{"compound": "rhombohedral LiInSe2 (lithium indium selenide)", "space_group": "R-3m", "method": "r2SCAN+rVV10", "frequency of the lowest Γ-point optical mode [cm⁻¹]": 85, "max. Gamma-point phonon frequency (incl. LO/TO splitting) [cm⁻¹]": 332}
{"compound": "tetragonal Zr2SiAs3", "space_group": "P-4m2", "method": "PBE", "frequency of the lowest Γ-point optical mode [cm⁻¹]": 77, "maximum zone-center phonon frequency without the nonanalytic correction [cm⁻¹]": 280}
{"compound": "tetragonal CaNiN (calcium nickel nitride)", "space_group": "P42/mmc", "method": "r2SCAN", "frequency of the lowest Γ-point optical mode [cm⁻¹]": 120}
{"compound": "monoclinic Hg2Zn3(CN)4Cl2", "space_group": "Cm", "method": "r2SCAN+rVV10", "frequency of the lowest Γ-point optical mode [cm⁻¹]": 24, "max. Gamma-point phonon frequency (incl. LO/TO splitting) [cm⁻¹]": 2282}
{"compound": "orthorhombic CsLaCdTe3", "space_group": "Cmcm", "method": "r2SCAN+rVV10", "frequency of the lowest Γ-point optical mode [cm⁻¹]": 23, "max. Gamma-point phonon frequency (incl. LO/TO splitting) [cm⁻¹]": 167}
{"compound": "monoclinic ordered Hg0.5Cd0.5S", "space_group": "C2/c", "method": "r2SCAN+rVV10", "frequency of the lowest Γ-point optical mode [cm⁻¹]": 27, "max. Gamma-point phonon frequency (incl. LO/TO splitting) [cm⁻¹]": 365}
{"compound": "tetragonal BaBeF4 (barium tetrafluoroberyllate)", "space_group": "I41/amd", "method": "r2SCAN+rVV10", "frequency of the lowest Γ-point optical mode [cm⁻¹]": 54, "max. Gamma-point phonon frequency (incl. LO/TO splitting) [cm⁻¹]": 924}
{"compound": "orthorhombic ErSCl", "space_group": "Pmmn", "method": "r2SCAN+rVV10", "frequency of the lowest Γ-point optical mode [cm⁻¹]": 67, "max. Gamma-point phonon frequency (incl. LO/TO splitting) [cm⁻¹]": 358, "smallest principal static dielectric constant": 5.28}